Calculated properties

- SnYSbS4, sheet, with the lattice vectors of ScSnSbS4: DFT (r2SCAN) (remark: doubtful) ionization energy 5.45 eV